Simulation summary

Compound  Symmetry  Case  Functional  Remark  Substitution energy [eV]
MoFe₄Pt  F-43m, no. 216  substitutional Mn impurity at the Mo site, on 1 of 4 sublattice sites  BEEF-vdW  doubtful  0.92
Cd₂ZnSSe₂  P3m1, no. 156  substitutional Hg impurity at the Zn site, on 1 of 4 sublattice sites  SCAN+rVV10  doubtful: it includes the strain energy of another functional's geometry  1.19
Ba₄Ru₃O₁₀  Cmce, no. 64  substitutional In impurity at the Ru site (site 1 of 2), on 1 of 6 sublattice sites  r2SCAN  -  -0.71
chalcopyrite-type zinc tin antimonide  -  substitutional P impurity at the Sn site, on 1 of 8 sublattice sites  r2SCAN+rVV10  doubtful: it includes the strain energy of another functional's geometry  1.11